First-principles data

formula, space group, system, theory, remark, result
chalcopyrite cadmium tin diarsenide, I-42d, -, hybrid DFT (HSE06), -, calculated energy gap between occupied and unoccupied states 0.150 eV
triclinic InGa6P7 (indium gallium phosphide), P1, "V_P^{0} (site 3 of 4), supercell of 28 atoms", DD-r2SCANH, -, calculated energy gap between occupied and unoccupied states 0.000 eV
Cu2ZnSnS4, I-4, -, DFT (PBEsol), -, calculated energy gap between occupied and unoccupied states 0.110 eV
monoclinic Ga5N2PAs2, Cm, "V_As^{0} (site 2 of 2), supercell of 30 atoms", hybrid DFT (HSE06), "doubtful: the moment doesn't fit the electron count, so bands are partly filled on this k-mesh", calculated energy gap between occupied and unoccupied states 0.000 eV; net magnetic moment of the simulation cell (spin only) 1.5 μB; maximum local spin moment 0.163 μB
Tl3SeI, P63/mmc, "neutral Se vacancy, 30-atom cell", hybrid DFT (HSE06), "doubtful: the k-points may have missed a band edge, or a crossing of bands", calculated energy gap between occupied and unoccupied states 0.754 eV
MgHgTe2, C2/c, "As substituting for Te, 1 in 16", N12, -, calculated energy gap between occupied and unoccupied states 0.000 eV
rhombohedral Zn6MgSe5Te2, R3m, "V_Te^{0} (next to 4 Zn), supercell of 42 atoms", DFT (LDA), doubtful: the cell isn't fully relaxed, calculated energy gap between occupied and unoccupied states 0.108 eV
monoclinic SrH2PbO2Br2, Cm, "N_O (2-fold site), substitution level 1/16", PBEsol+D3, -, calculated energy gap between occupied and unoccupied states 0.367 eV
Te, P3121, "Sn substituting for Te, 1 in 27", PBEsol+D3(BJ), -, calculated energy gap between occupied and unoccupied states 0.000 eV
monoclinic Ga2In5P3Sb4, Cm, -, DFT (PBEsol), -, calculated energy gap between occupied and unoccupied states 0.000 eV
monoclinic tantalum diarsenide, C2/m, "Zr_Ta, x_Zr = 6.25%", N12, -, calculated energy gap between occupied and unoccupied states 0.000 eV
rhombohedral In4SnSe8 (indium tin selenide), R3m, "I_Se (next to 3 In), substitution level 1/16", hybrid DFT (HSE06), -, calculated energy gap between occupied and unoccupied states 0.000 eV
Mg4STe3, Pmn21, "Sb substituting for S, 1 in 4", M11, -, calculated energy gap between occupied and unoccupied states 5.150 eV; net magnetic moment of the simulation cell (spin only) 1 μB; maximum local spin moment 0.458 μB
CaS2O6, -, "Na_Ca in a sheet, substitution level 1/4", DFT (r2SCAN), -, calculated energy gap between occupied and unoccupied states 0.000 eV
SC16 gallium monoarsenide, -, "Cd_Ga, substitution level 1/16", hybrid DFT (HSE06), -, calculated energy gap between occupied and unoccupied states 0.000 eV
thortveitite-type YPS, -, "Pd_Y, substitution level 1/6", evGW0@r2SCAN, -, calculated energy gap between occupied and unoccupied states 3.435 eV
pyrochlore lanthanum stannate, -, "Fe_Sn, substitution level 1/8", DD-RSH-CAM, -, calculated energy gap between occupied and unoccupied states 2.077 eV; net magnetic moment of the simulation cell (spin only) 4 μB; maximum local spin moment 4.133 μB
tetragonal In6AlSb7 (indium aluminum antimonide), I-4m2, "V_Sb^{0} (site 4 of 4), supercell of 28 atoms", hybrid DFT (HSE06), -, calculated energy gap between occupied and unoccupied states 0.000 eV
h-yttrium indate, -, "Ba_Y (site 2 of 2), substitution level 1/6", DD-RSH-CAM, -, calculated energy gap between occupied and unoccupied states 0.000 eV; net magnetic moment of the simulation cell (spin only) 1 μB; maximum local spin moment 0.171 μB
AuCr4GaS8, F-43m, "neutral Cr vacancy, 28-atom cell", TASK, not the ground state, calculated energy gap between occupied and unoccupied states 0.198 eV
monoclinic Zn3Mg3S4Se2, Cm, "P_Se (next to 2 Mg and 2 Zn), substitution level 1/6", DD-r2SCANH, -, calculated energy gap between occupied and unoccupied states 2.201 eV; net magnetic moment of the simulation cell (spin only) 1 μB; maximum local spin moment 0.338 μB
monoclinic MgSn4Te5 (magnesium tin telluride), C2/m, "Pb_Sn (site 2 of 2), substitution level 1/12", DFT (r2SCAN), -, calculated energy gap between occupied and unoccupied states 0.000 eV
triclinic Ge7S3Se2Te2, P1, "As_Te (site 2 of 2), substitution level 1/4", hybrid DFT (HSE06), doubtful: it relaxed to a cell whose proportions differ from the given one's by over 8%, calculated energy gap between occupied and unoccupied states 0.000 eV
Ca9Sn3O2, P-3m1, "In substituting for Sn (site 2 of 2), 1 in 6", DFT (r2SCAN), -, calculated energy gap between occupied and unoccupied states 0.176 eV
rhombohedral Al2Ga5As6Sb, R3m, "Sb_i^{0}, supercell of 42 atoms", hybrid DFT (HSE06), -, calculated energy gap between occupied and unoccupied states 0.000 eV
cubic PtSbAs, P2_13, -, OFR2, -, calculated energy gap between occupied and unoccupied states 0.035 eV
α-copper indium selenide, -, "Ir_In, substitution level 1/8", DFT (r2SCAN), -, calculated energy gap between occupied and unoccupied states 0.000 eV
3R β-CuCNS, R3m, "Al substituting for C, 1 in 13", hybrid DFT (HSE06), -, calculated energy gap between occupied and unoccupied states 1.689 eV; net magnetic moment of the simulation cell (spin only) 1 μB; maximum local spin moment 0.461 μB
trigonal Hg5ZnTe6 (mercury zinc telluride), P3m1, -, hybrid DFT (HSE06), -, calculated energy gap between occupied and unoccupied states 0.115 eV
monoclinic Pb6CdSnS8 (lead cadmium tin sulfide), P2/m, "Sn_S^{0} (next to 1 Cd and 5 Pb), supercell of 32 atoms", DFT (r2SCAN), -, calculated energy gap between occupied and unoccupied states 0.000 eV
tetragonal distrontium stannate, P4_2/ncm, "Mo_Sn, substitution level 1/4", SCAN0, -, calculated energy gap between occupied and unoccupied states 3.055 eV; net magnetic moment of the simulation cell (spin only) 2 μB
CrAuSe4, P2/m, "neutral Au vacancy, 24-atom cell", M06, -, calculated energy gap between occupied and unoccupied states 0.000 eV